Simulation summary

According to DFT-PBEsol, Bi4Pt4Ti2Hf (I-42m, no. 121) has a calculated bandgap of 0.33 eV.

According to DFT-HSE06, SnHfO4 (I-4m2, no. 119) ((110)-plane biaxial strain: -0.8%) has a calculated bandgap of 4.94 eV.

According to DFT-HSE06, Zr2HfGeC4 (P3m1, no. 156) has a calculated bandgap of 1.38 eV.

According to HISS, Al4Ga2PdY (P4/mmm, no. 123) has a calculated bandgap of 0.00 eV.